Q: What does r2SCAN+rVV10 give for AmBrCl2 [Pm, no. 6]?
A: The magnetisation is 0.67 T.

Task: estimate the r2SCAN+U result for Ba2YCrO6 [Fm-3m, no. 225].
Answer: energy above hull 96 meV/atom and density 6.11 g/cm³

Task: estimate the r2SCAN+U result for Sr3CaMn2FeO10 [I4mm].
Answer: field gradient Vzz (Ca) 0.14 ×10²¹ V/m², field gradient's asymmetry (Ca) 0.00, quadrupole coupling size (Ca) 0.134 MHz, highest NQR line (Ca) 0.029 MHz, field gradient Vzz (Fe) -1.12 ×10²¹ V/m² and field gradient's asymmetry (Fe) 0.00

Q: What does r²SCAN give for AgPdSn2F11 [C2/m, no. 12]?
A: The volume is 15 Å³ per atom.

Task: estimate the r²SCAN result for CaMn6P4 [P-6m2].
Answer: mean Bader basin volume (Ca) 12.0 Å³, mean Bader basin volume (Mn) 11.6 Å³ and mean Bader basin volume (P) 19.8 Å³

Task: estimate the r²SCAN result for YSc3Ni2 [C2/m, no. 12].
Answer: width of hyperbolic range 0.00 eV and mean interband ε2 from 800 to 2500 nm 37

Task: estimate the r2SCAN+rVV10 result for SrCe3S6 [P21/m, no. 11].
Answer: volume 26 Å³ per atom

Task: estimate the r2SCAN+U+rVV10 result for CrVO2Cl2 [Pmm2, no. 25].
Answer: energy above hull 20 meV/atom and density 3.54 g/cm³

Task: estimate the r2SCAN+rVV10 result for RbZr2Se6 [Immm].
Answer: interband ε2 (0.5 eV) 0.00, interband ε2 (0.75 eV) 0.14, interband ε2 (1 eV) 0.31, interband ε2 (1.25 eV) 0.79, interband ε2 (1.5 eV) 1.8 and interband ε2 (2 eV) 3.6

Q: What does r²SCAN give for HfPd4Au3 [P4/mmm, no. 123]?
A: The volume is 16 Å³ per atom.

Q: What does r²SCAN give for YGe2TaO8 [I-4m2, no. 119]?
A: The electrons per atom (filled shells, Ta 5d) is 2.3, the band centre from the valence band top (filled shells, Ta 5d) is -3.65 eV, the electrons per atom (filled shells, O 2p) is 5.0 and the band centre from the valence band top (filled shells, O 2p) is -2.18 eV.

Q: What does r²SCAN give for Ba2AgWO6 [C2/m, no. 12]?
A: The net magnetic moment is 0.0 μB per atom.

Task: estimate the r²SCAN result for RuB [I41md].
Answer: nearest neighbours (Ru–B) 2.17 Å

Q: What does r²SCAN give for CaFeZn2H8 [P-3, no. 147]?
A: The r2SCAN gap without the coupling is 2.14 eV.

Task: estimate the HSE result for RbLiOsCl6 [P312].
Answer: calculated least direct gap 1.57 eV

Q: What does r²SCAN give for Ba2RhPtZn6 [Fm-3m]?
A: The reflectance (450 nm) is 45 %, the reflectance (550 nm) is 36 %, the reflectance (633 nm) is 35 % and the reflectance (650 nm) is 35 %.

Task: estimate the r²SCAN result for La4PtAg3 [Pmm2, no. 25].
Answer: reflectance (450 nm) 42 %, reflectance (550 nm) 45 %, reflectance (633 nm) 57 % and reflectance (650 nm) 59 %

Q: What does r2SCAN+U+rVV10 give for CsTl2TiI6 [P1, no. 1]?
A: The Curie temperature is 1.8 K, the mean field temperature is 2.5 K, the Curie Weiss temperature is 2.5 K and the magnon bandwidth is 1.9 meV.

Q: What does r2SCAN+U give for SrCuHg2F8 [P-1, no. 2]?
A: The site moments (Cu) is 0.79 μB.

Task: estimate the r2SCAN+rVV10 result for Pb(SCN)2 (lead thiocyanate) [C2/c, no. 15].
Answer: shear modulus 16.2 GPa, Young's modulus 41.9 GPa, Poisson ratio 0.29, density 4.18 g/cm³, hydrostatic bulk modulus 30.1 GPa and universal anisotropy index 0.96
As measured, Pb(SCN)2 (C2/c) has a density of 3.82 g/cm³ (298 K).

Q: What does r2SCAN+rVV10 shifted to the HSE06 gap give for K7O2I2Cl [I4/mmm, no. 139]?
A: The refractive index at long wavelengths is 1.67, the electronic permittivity is 2.77, the refractive index at 589 nm is 1.71, the birefringence at long wavelengths is 0.010, the birefringence at 589 nm is 0.009 and the onset of direct absorption at 1 per μm is 2.60 eV.

Task: estimate the r²SCAN result for Cr2VTe4 [C2/m].
Answer: states at the Fermi level per eV per atom of its element (Cr 3d) 0.27, states at the Fermi level per eV per atom of its element (V 3d) 0.89, states at the Fermi level per eV per atom of its element (Te 5s) 0.015 and states at the Fermi level per eV per atom of its element (Te 5p) 0.18

Q: What does r2SCAN+rVV10 give for Ba4InI2Br [P2/m, no. 10]?
A: The volume is 43 Å³ per atom.

Task: estimate the r²SCAN result for K3AcPu2O9 [P3m1, no. 156].
Answer: electron mass (in the ab plane) 25 m_e